Simulation summary

When antimony incorporated on the selenium sublattice (Sb_Se) (next to 1 In) in yttrium indium selenide YInSe₃ (P3m1, #156) (1 in 27) is calculated with r2SCAN+D3(BJ), the substitutional energy is 2.94 eV. When lanthanum incorporated on the calcium sublattice (La_Ca) in Ca-Pd-Cu-Zn compound CaPdCuZn (R3m, #160) (1 in 8) is calculated with WC (remark: doubtful: it includes the strain energy of another functional's geometry), the substitutional energy is -0.37 eV. When scandium incorporated on the indium sublattice (Sc_In) (site 1 of 2) in indium aluminum nitride InAlN₂ (Pmm2, #25) (1 in 12) is calculated with HSE06 hybrid DFT (remark: doubtful: it includes the strain energy of another functional's geometry), the substitutional energy is -3.91 eV. We ran DFT (PBEsol) on cobalt incorporated on the tungsten sublattice (Co_W) in tetragonal tungsten trioxide (P4/ncc, #130) (1 in 8) and found that its substitutional energy is 8.95 eV.